We ran r²SCAN on rhombohedral CrZr$_7$N$_8$ [R-3m, #166] and found that its a-axis lattice constant is 3.217 Å and its lattice parameter c is 62.40 Å.

When rhombohedral Hf$_2$C [R-3m, #166] is calculated with r²SCAN, the a-axis lattice constant is 3.282 Å, the lattice parameter c is 15.70 Å, the density is 12.55 g/cm^3, the average nearest-neighbor distance ⟨d$_{NN}$⟩ is 2.261 Å and the shortest interatomic distance is 2.261 Å.

We ran r²SCAN on tetragonal FeMnCaSi$_2$ [I-4m2, #119] and found that its a-axis lattice constant is 3.867 Å, its lattice parameter c is 10.57 Å, its density is 4.349 g/cm^3, its average nearest-neighbor distance ⟨d$_{NN}$⟩ is 2.501 Å and its shortest interatomic distance is 2.373 Å.

We ran r²SCAN on tetragonal PbCaTeS [P4/mmm, #123] and found that its a-axis lattice constant is 4.370 Å, its lattice parameter c is 6.235 Å, its density is 5.674 g/cm^3, its average nearest-neighbor distance ⟨d$_{NN}$⟩ is 3.090 Å, its average distance from Te to its 6 nearest neighbors is 3.099 Å and its average distance from S to its 6 nearest neighbors is 3.099 Å.

When the point defect Nb$_{Sc}$ (9-fold site) in orthorhombic Sc$_5$Si$_2$Sb [Fmmm, #69] (1/20 substitution) is calculated with r²SCAN, the a-axis lattice constant is 10.11 Å, the b is 10.20 Å, the lattice parameter c is 12.71 Å, the average distance from the dopant site to its 9 nearest neighbors is 2.977 Å and the ΔV/V (per-atom volumes) is -1.414 %.

When Si substituting for In (8-fold site) in In10Sn4Bi [I4/m] (1 in 20) is calculated with r²SCAN, the a-axis lattice constant is 11.87 Å, the lattice parameter c is 6.534 Å, the average distance from the dopant site to its 8 nearest neighbors is 3.166 Å and the ΔV/V (per-atom volumes) is -0.832 %.

We ran r²SCAN on cubic MoV$_2$Ti [F-43m, #216] and found that its a-axis lattice constant is 6.153 Å, its density is 7.007 g/cm^3, its average nearest-neighbor distance ⟨d$_{NN}$⟩ is 2.664 Å and its shortest interatomic distance is 2.664 Å.

When trigonal GeSi$_3$C$_3$Sn [P3m1, #156] is calculated with r²SCAN, the a-axis lattice constant is 3.382 Å and the lattice parameter c is 22.74 Å.